Calculations on a capacitor at V = 0 (film: wurtzite Ga₀.₆₇Sc₀.₃₃N (0001), both electrodes: IrAl (001) with Al termination) (8 cation planes thick, ordered alloy with zigzag chains of the rarer cation, CsCl-type IrAl strained to fit the film, abrupt single-domain model, at the interface that the polarization points away from) with r2SCAN+rVV10 (remark: not checked against measurements) yield an areal density of contacts from the film's N to the electrode's Al of 10.6 per nm², a shortest length of contacts from the film's N to the electrode's Al of 1.87 Å, a mean length of contacts from the film's N to the electrode's Al of 1.92 Å, an areal density of contacts from the film's Sc to the electrode's Al of 9.4 per nm², a shortest length of contacts from the film's Sc to the electrode's Al of 2.82 Å and a mean length of contacts from the film's Sc to the electrode's Al of 3.12 Å.